Simulation summary

crystal & symmetry & system & functional & remark & result \\
\hline
the aqueous cleavage of the Si-O bond of Si(OH)2-O in the ring Si(OH)2O(SiH2O) (a cluster model of strained SiO2) by F⁻ with NH4⁺ & - & 3 further explicit waters, etchant at 1 mol/L, its parts already together, associative path & ωB97M-V/SMD//B3LYP-D4 & this method missed its lab check & electronic energy of the reactant complex relative to the isolated reactants -58.3 kJ mol⁻¹; relative electronic energy of TS1 (Si–F bond forming, separated reactants = 0) -49.1 kJ mol⁻¹; electronic energy ΔE of the addition intermediate referenced to the free reactants -102.6 kJ mol⁻¹; relative electronic energy of TS2 (Si-O scission, separated reactants as zero) -98.9 kJ mol⁻¹; electronic energy of the product complex relative to the isolated reactants -142.5 kJ mol⁻¹ \\
Hf$_{0.5}$Zr$_{0.5}$O$_2$:Mg (Pca2₁, 6.25% cation-site substitution, 3.12% of O sites vacant for charge balance) & - & 0% biaxially strained (001) film, disorder represented by a single Hf$_{15}$Zr$_{15}$Mg$_2$O$_{62}$ SQS, concerted polarization flip via Pbcm as the oxygens pass between cations from one side of their plane to the other & r²SCAN+rVV10 & not checked against measurements & polarization switching barrier 161.3 meV per formula unit; reaction energy of polarization switching, E$_{final}$ − E$_{initial}$, without dopant rearrangement 18.8 meV per formula unit; ½ΔP on switching, c-axis component 69.4 μC/cm² \\
(101)-oriented alpha-cristobalite SiO$_2$ with 4.9 Q3 Si-OH surface sites per nm² & - & band of the wag of CH2 bonded to C and Mo (mixed with the rock of CH3 bonded to C; one mode per cell) at the reacting site after the step O-MoCl4* + BEt3 → O-MoEtCl3* + BEt2Cl (earlier: MoCl5 binds at O-H and loses Cl as HCl), cell area 1.6 nm² & r²SCAN+rVV10 & not checked against measurements; the product may have lower forms & IR intensity per cell with the field normal to the surface 1.0 km/mol \\
reaction Nb(CH3O)5(g) + 2 SiH2I2(g) → NbSi2(s) + 5 HCHO(g) + 5/2 H2(g) + 4 HI(g) & - & - & ωB97M(2) with measured sublimation enthalpies and rev-vdW-DF2's formation energy of the solid & the same calculation in ωB97M-V missed its lab check & enthalpy change of the reaction at 298 K 8.39 eV \\
Mo$_3$Si & #223 & $\mathrm{Al_{Si}}$ center, chemical potentials bounded by the elemental phases or spontaneous vacancy formation, competing compounds not considered & r2SCAN & not checked against measurements & heat of solution of bulk aluminum at the Mo-rich limit -1.10 eV; heat of solution of bulk aluminum at the Si-rich limit 0.22 eV \\
alpha-Al$_2$O$_3$ & #167 & $\mathrm{Cr_{Al}}$ center, charge +1, spin 1, about C1 symmetry, nucleus: Al with 6 O at 1.85 to 1.96 Å, 3.27 Å from the atom with the most spin & HSE06 & the isotropic part lacks core polarization & a$_{iso}$(²⁷Al) 4.67 MHz; ²⁷Al dipolar hyperfine coupling b (A$_∥$ = a$_{iso}$ + 2b) 0.85 MHz \\
reduced-density amorphous InGaZnO$_4$ (ρ = 5.53 g cm⁻³) & - & Zn atom (with a share of the trapped electrons; neighbours O at 1.95, 2.23 and 2.27 Å; nearest metal Ga at 2.40 Å; 1.78 Å from the defect) at an O vacancy with one H 2.7 Å away (charge -1; as H on metal; the missing O was bonded to 1 Ga and 2 Zn; the metals nearest to the vacant site are Ga at 1.4 Å, Zn at 1.8 Å, Ga at 2.9 Å, Zn at 3.4 Å and Ga at 3.7 Å) & HSE06 on r²SCAN geometries & such values missed their lab check; a learned potential made the glass; metals trap two of the electrons, and in HSE06 such forms are almost never as stable as charge +1 & ⁶⁷Zn quadrupole coupling C_Q (eQV_zz/h) -38.6 MHz; EFG asymmetry parameter η 0.12 \\
free-standing Hf$_{0.5}$Zr$_{0.5}$O$_2$ slab (parent phase: polar orthorhombic Pca21, orientation: (010), cation layers: 6) & - & c is the polar axis, cation planes alternate between Hf and Zr, 1×2 surface unit cell, nothing adsorbed & LDA on r²SCAN+rVV10 geometries & not checked against measurements; it may have no barrier to the lower form; only metastable & abs. face-to-face vacuum-level offset 0.74 eV \\